DFT results

crystal, space group, case, expt., theory, result
TiMoS₄, R3m, -, -, MS0, DOS within ~0.2 eV of EF 0.237 states/eV per atom
Ti, P6/mmm, -, -, MS-PBEl, DOS within ~0.4 eV of EF 1.062 states/eV per atom
Sc2ZrIn, P4/mmm, -, -, AM05, ΔHf -0.27 eV/atom
Pd3PtTe4, C2/m, -, -, DFT-HSE06, ΔHf -0.43 eV/atom
Hg2Zn3STe4, R3m, -, -, HISS, atomic volume 29.0 Å³/atom
VMo₂Co₉, P3̄m1, -, -, r2SCAN+rVV10, atomic volume 10.9 Å³/atom
Hf₃PtS₇Te, R3m, -, -, DFT-HSE06, atomic volume 23.5 Å³/atom
InNH₂, P3m1, -, -, HSE06+BSE, BSE refractive index at 589 nm 2.259
C15 TaV₂, Fd3̄m, "ε_[110] = -2%, uniaxial", "unstrained TaV2 (C-15, Fd-3m): band gap = 0 eV (a metal, no gap)", DFT-HSE06, calculated bandgap 0.00 eV
Ti₃NbZn₂, P4/mmm, -, -, DFT-PBEsol, electron-phonon resistivity at 300 K 48.7 uOhm cm
La₂NbAsO₈, I4̄m2, (100) plane strained biaxially by +1%, -, GW (G0W0@HSE06), calculated bandgap 6.97 eV
TiW₅Al₂C₄, P3m1, -, -, DFT-PBEsol, ΔHf -0.10 eV/atom